Simulation summary

LDA gives GaAl2As2Sb [P3m1, no. 156] a K0 of 66 GPa.
EAM (force field) predicts that Co [Fd-3m, no. 227] has a K0 of 199 GPa. Measurements on Co (P63/mmc) find a bulk modulus of 191.4 GPa (300 K).
PET-OMat-S (machine-learned potential) gives CeSn3 [Pm-3m, no. 221] a K0 of 59 GPa. Experimentally, CeSn3 (Pm-3m) has a bulk modulus of 55 GPa.
PBE predicts that TaAs [I41md, no. 109] has a K0 of 176 GPa.